Crystal	Theory	Remark	Step-down hop rate per path at 25 °C [s⁻¹]	Step-down hop rate per path at 100 °C [s⁻¹]	Step-down hop rate per path at 250 °C [s⁻¹]	Step-down hop rate per path at 400 °C [s⁻¹]
single nickel adatom at an A-type step, with its square microfacet, on Pd(111)	transition-state theory on RPBE with PBEsol's prefactor	the same calculation in r2SCAN+rVV10 missed its lab check on barriers; the slab's magnetism may be an artefact	710	61000	9.7e+06	1.6e+08
Ti/Nb(110), single adatom at a close-packed step	transition-state theory on RPBE with PBEsol's prefactor	the same calculation in r2SCAN+rVV10 missed its lab check on barriers; functionals disagree on its spin; the slab's magnetism may be an artefact	8.9e-08	0.00080	25	8000
Rh/Au(100), single adatom at a close-packed step	transition-state theory on RPBE with r2SCAN+rVV10's prefactor	the same calculation in r2SCAN+rVV10 missed its lab check on barriers; the adatom is metastable, as it's lower once it enters or rearranges the surface; functionals disagree on its spin	4e-08	0.00042	16	5500
a single Ir adatom at an A step (with a square microfacet) of Ag(111)	transition-state theory on r2SCAN+rVV10	this method missed its lab check on barriers; the adatom is metastable, as it's lower once it enters or rearranges the surface	0.064	34	44000	2.3e+06
Ni/Rh(100), single adatom at a close-packed step	transition-state theory on RPBE with PBEsol's prefactor	the same calculation in r2SCAN+rVV10 missed its lab check on barriers	0.00027	0.48	2400	270000
single Zr adatom at a close-packed step of fcc Co(100)	transition-state theory on r2SCAN+rVV10 with RPBE's prefactor	this method missed its lab check on barriers	0.070	34	40000	2e+06
single W atom adsorbed at the B step edge (triangular microfacet) of Ru(0001)	transition-state theory on r2SCAN+rVV10 with PBEsol's prefactor	this method missed its lab check on barriers; the adatom is metastable, as it's lower once it enters or rearranges the surface; the program warned about an electronic state; the slab's magnetism may be an artefact	1.1e-07	0.00086	23	6600
isolated Al adatom at an Mn-alloyed B-type step edge on Al(111) (Mn in alternate edge sites)	transition-state theory on PBEsol	the same calculation in r2SCAN+rVV10 missed its lab check on barriers; the added element's arrangement is assumed; only a scale, as the barrier is under 3 kT	8.7e+11	8.8e+11	8.9e+11	8.9e+11
Zr monomer at a B step, the kind with triangular microfacets, on Zr(0001)	transition-state theory on PBEsol	the same calculation in r2SCAN+rVV10 missed its lab check on barriers	5.3e-10	1.1e-05	0.87	460
single copper adatom at an A-type step, with its square microfacet, on Zn(0001)	transition-state theory on RPBE with r2SCAN+rVV10's prefactor	the same calculation in r2SCAN+rVV10 missed its lab check on barriers; the adatom is metastable, as it's lower once it enters or rearranges the surface; only a scale, as the barrier is under 3 kT	1.2e+12	1.3e+12	1.5e+12	1.6e+12